{"compound": "VOs", "space_group": "Pm-3m", "method": "r2SCAN", "remark": "without LO-TO splitting", "ω_max(Γ) [1/cm]": 106}
{"compound": "Zr2NbCo6Sn3", "space_group": "Immm", "method": "PET-OMat-S (machine-learned potential)", "remark": "without LO-TO splitting", "ω_max(Γ) [1/cm]": 217}
{"compound": "ordered Si0.5Sn0.5", "space_group": "P-6m2", "system": "under an applied pressure of 3 GPa", "method": "PBEsol", "remark": "without LO-TO splitting", "ω_max(Γ) [1/cm]": 460}
{"compound": "MgY3C", "space_group": "Pm-3m", "method": "vdW-DF-cx", "remark": "without LO-TO splitting", "ω_max(Γ) [1/cm]": 262}
{"compound": "Al3B4N7", "space_group": "R3m", "method": "PBEsol", "remark": "without LO-TO splitting", "ω_max(Γ) [1/cm]": 1223}
{"compound": "NH4At", "space_group": "Imm2", "system": "ε_biax = +2% in the (001) plane", "method": "PBEsol", "remark": "without LO-TO splitting", "ω_max(Γ) [1/cm]": 3281}
{"compound": "lithium gallium selenide (LiGaSe2)", "space_group": "P-4m2", "method": "SevenNet-l3i5 (machine-learned potential)", "remark": "without LO-TO splitting", "ω_max(Γ) [1/cm]": 344}
{"compound": "Na2SnZrS4", "space_group": "P2/m", "system": "in the unit cell of Na2SnZrSe4", "method": "r2SCAN", "remark": "without LO-TO splitting", "ω_max(Γ) [1/cm]": 284}